Cr4Fe2PtNi3 (space group P4mm, tetragonal) / MACE-MPA-0 (machine-learned potential) (remark: without LO-TO splitting) / ω_max(Γ): 242 1/cm